First-principles data

1. Ni₂CrO₃ in Immm, no. 71: r²SCAN+U density 6.29 g/cm³, energy above competing phases 257 meV/atom
2. Zr₂SeS₂ in C2/m, no. 12: DFT (r2SCAN) width of the hyperbolic range of photon energy 0.00 eV, chroma C* 4, lightness L* 59, redness a* -4, yellowness b* -2, least plasma energy over polarisations 3.45 eV
3. InAlTe₃ in Cc, no. 9: DD-r²SCANH with spin-orbit coupling theoretical band gap 1.8 eV
4. PdBr₄Cl₂ in Immm, no. 71: r²SCAN+rVV10 theoretical band gap 0.0 eV